At the HSE06 level, Br₃I₃K₂LiSc in Cm, monoclinic (remark: doubtful: it includes the strain energy of another functional's geometry) shows a ΔH_mix relative to K₂LiScBr₆ (I4/m) and K₂LiScI₆ (I4/m) of 2.550 meV/atom.